crystal  space group  case  theory  calculated band-gap energy [eV]
Hg2IN  P6_3/mmc  on the lattice of Hg2NBr  DFT-HSE06  1.78